According to DFT (LDA), intermetallic LaIr5 in No. 191 (remark: doubtful: it includes the strain energy of another functional's geometry) has a formation energy of -0.2 eV/atom. According to DFT-PBEsol, PtSTe in No. 8 has a mean distance from the Pt site to its 6 nearest neighbours of 2.553 Å. At the rigid-ion Morse (force field) level, the magnesium zinc oxide Mg2ZnO3 in No. 164 (-3% [0001] uniaxial strain) shows an energy relative to the unstrained cell of 7.180 meV/atom and a uniaxial stress, positive in tension of -8.024 GPa. At the DFT-PBEsol level, GaAlP2 in R3m (-1.5% biaxial strain in the (11-20) plane) shows a lattice constant a of 3.824 Å, a lattice constant c of 18.61 Å, a density of 3.312 g/cm³, a mean distance to the nearest neighbour of 2.339 Å, a shortest distance from Ga to its first shell of neighbours of 2.339 Å and a longest distance from Ga to its first shell of neighbours of 2.355 Å. According to SevenNet-0 (machine-learned potential), the tin zirconium titanium oxide SnZrTi2O8 in No. 25 has a volume of 11 Å³/atom. At the DFT (LDA) level, the cadmium zinc telluride CdZn2Te3 in No. 156 (-2% [1-100] uniaxial strain) shows a hole mass (harmonic mean over directions) of 0.184 m_e, an energy relative to the unstrained cell of 1.883 meV/atom and a uniaxial stress, positive in tension of -1.002 GPa. At the DFT-PBE level, magnesium tungsten oxide in No. 141 shows a density of 5.719 g/cm³, a mean distance to the nearest neighbour of 1.833 Å, a lattice constant a of 6.756 Å, a lattice constant c of 6.926 Å and a mean distance from the Mg site to its 8 nearest neighbours of 2.425 Å. Measurements on MgWO4 (P2/c) find a density of 6.89 g/cm³. At the DFT-PBEsol level, the palladium cadmium antimonide Pd3Cd3Sb2 in No. 6 shows a shortest distance from Sb to its first shell of neighbours of 2.698 Å and a longest distance from Sb to its first shell of neighbours of 3.236 Å. At the PBE+D3 level, ordered AlAs0.5P0.5 in No. 156 (under biaxial strain of +3% in the (10-10) plane, other dimensions fixed) shows a lowest optical phonon at the zone centre (negative if imaginary) of 94.15 cm⁻¹. At the PW91 level, the indium lithium oxide InLiO in No. 123 shows a highest zone-centre vibration of the computed cell of 377.9 cm⁻¹. At the PET-OMat-S (machine-learned potential) level, ordered GaP0.5As0.5 in No. 115 (using the In2PAs cell parameters) shows a lowest optical phonon at the zone centre (negative if imaginary) of 88.24 cm⁻¹. At the DFT (LDA) level, the cesium lithium scandium chloride Cs2LiScCl6 in No. 166 shows a mean electron effective mass of 2.00 m_e. At the PBEsol+D3(BJ) level, Rb4Si2GeCS2 in No. 8 (+1.6% [100] uniaxial strain) (remark: doubtful) shows a hole mass (harmonic mean over directions) of 1.594 m_e. According to DFT-PBEsol, β-K2SO4-type dibarium silicate has a formation energy of -3.1 eV/atom. As measured, it has a formation enthalpy of -2287.8 kJ/mol (298 K). At the HSE06@PBE level, a sheet of GeInSbSe4 shows a calculated band gap of 0.9 eV. According to DFT-PBEsol, the manganese copper fluoride Mn3CuF8 in No. 111 has a formation energy of -2.0 eV/atom. At the PET-OMAD-S (machine-learned potential) level, RbPbI2Br in No. 123 (remark: without LO-TO splitting) shows a highest zone-center phonon frequency of 97 cm-1. At the rSCAN level, the magnesium zinc sulfide Mg5Zn2S7 in No. 71 (remark: doubtful) shows a hole mass (harmonic mean over directions) of 0.636 m_e. According to DFT-PBE, Hf3Ti5N8 in Pmmm (+0.8% uniaxial strain along [100]) has a lattice constant a of 4.414 Å, a lattice constant b of 4.381 Å, a lattice constant c of 8.757 Å, a density of 8.696 g/cm³, a mean distance to the nearest neighbour of 2.155 Å and a shortest distance from Hf to its first shell of neighbours of 2.156 Å. According to DFT-PBE, ordered Al0.5In1.5NAs in No. 6 has a density of states within about 0.2 eV of the Fermi level of 0.099 states/eV per atom. According to r2SCAN+D3(BJ), PtPdTe2S2 in Pm has a formation energy of -0.4 eV/atom. According to DFT-r2SCAN, Mn3IrN in P-4m2 (remark: doubtful: it includes the strain energy of another functional's geometry) has a formation energy of -0.5 eV/atom. At the DFT-PBEsol level, Cu2GaAlO4 in P-3m1 shows a lattice constant a of 2.907 Å, a lattice constant c of 11.36 Å, a density of 5.745 g/cm³ and a mean distance to the nearest neighbour of 1.873 Å. According to DFT (LDA), antiperovskite Fe3GaC (FM spin arrangement) has a density of states within about 0.4 eV of the Fermi level of 0.955 states/eV per atom, a spin polarisation near the Fermi level of -40.55 % and a largest spin moment on one atom of 1.149 μB. At the PBE+D3 level, LiPSe2 in Cc (on the lattice of LiAsSe2) (remark: doubtful) shows a mean electron effective mass of 0.38 m_e. At the PET-MAD-S 1.6 (machine-learned potential) level, CsAu3O2 in P-3m1 (-0.75% biaxial strain in the (10-10) plane) (remark: doubtful: it relaxed to a cell whose proportions differ from the given one's by over 8%) shows a volume of 25 Å³/atom. According to DFT-PBE, Cs2AgSbI6 in Fm-3m has a mean electron effective mass of 0.19 m_e. According to DFT-PBE, intermetallic NaPt3Al in No. 191 (-2% [0001] uniaxial strain) has a volume of 17 Å³/atom. At the SevenNet-l3i5 (machine-learned potential) level, intermetallic W3Re in No. 223 (under biaxial strain of -4.5% in the (001) plane, other dimensions fixed) shows an energy relative to the unstrained cell of 152.7 meV/atom and a mean in-plane stress, positive in tension of -39.04 GPa. At the PET-OMAD-S+D3(BJ) (machine-learned potential) level, the yttrium scandium indium nitride YSc4InN6 in No. 8 shows a lowest optical phonon at the zone centre (negative if imaginary) of 149.9 cm⁻¹. At the MACE-MPA-0 (machine-learned potential) level, layered LiRhO2 shows an elastic constant C44 of 34.91 GPa, a Poisson's ratio (Hill average) of 0.344, a longitudinal speed of sound in a polycrystal of 5.377 km/s, a transverse speed of sound in a polycrystal of 2.622 km/s and an elastic Debye temperature of 410.1 K. At the DFT-PBE level, ordered Rb0.5K0.5LuS2 in No. 12 shows a formation energy of -1.8 eV/atom.